Task: estimate the Boltzmann equation in r2SCAN, with Ba's mass set to 87.6 result for orthorhombic BiBaO2Cl in Cmcm (temperature: 300, mass of: Ba, mass: 87.6).
Answer: directionally averaged κL at 300 K from the r2SCAN phonon BTE with one element's mass altered 3.43 W/m·K, maximum directional κL at 300 K from the r2SCAN phonon Boltzmann transport equation with one element's mass modified 5.93 W/m·K, smallest principal component of the lattice thermal conductivity tensor at 300 K from the Boltzmann transport equation with r²SCAN and a modified mass for one element 1.22 W/m·K, lattice thermal conductivity anisotropy κ_max/κ_min at 300 K with one element's mass changed (BTE, r2SCAN) 4.88, isotopically pure average lattice thermal conductivity at 300 K (r2SCAN, BTE, one element's mass changed) 3.44 W/m·K and mean fractional linewidth ⟨Γ/ω⟩ at T = 300 K from the phonon BTE (r2SCAN, one element assigned a different mass) 2.5 %

Q: What does Boltzmann equation in r2SCAN, with Be's mass set to 65.4 give for chalcopyrite BeSiAs2 in I-42d (temperature: 300, mass of: Be, mass: 65.4)?
A: The directionally averaged κL at 300 K from the r2SCAN phonon BTE with one element's mass altered is 44.60 W/m·K, the maximum directional κL at 300 K from the r2SCAN phonon Boltzmann transport equation with one element's mass modified is 45.30 W/m·K, the smallest principal component of the lattice thermal conductivity tensor at 300 K from the Boltzmann transport equation with r²SCAN and a modified mass for one element is 43.20 W/m·K, the lattice thermal conductivity anisotropy κ_max/κ_min at 300 K with one element's mass changed (BTE, r2SCAN) is 1.05, the isotopically pure average lattice thermal conductivity at 300 K (r2SCAN, BTE, one element's mass changed) is 44.76 W/m·K and the mean fractional linewidth ⟨Γ/ω⟩ at T = 300 K from the phonon BTE (r2SCAN, one element assigned a different mass) is 0.3 %.